Simulation summary

PBEsol on HSE06 geometries gives Ti substituting for Ge in α-quartz GeO2 [#152] (charge +1, spin 1/2, about C1 symmetry, nucleus: Ge with 4 O at 1.73 to 1.76 Å, 4.22 Å from the atom with the most spin) (remark: a lower, rearranged state exists) a CQ(⁷³Ge) of -15.4 MHz and a Voronoi atomic spin population ρ of -0.001 electrons.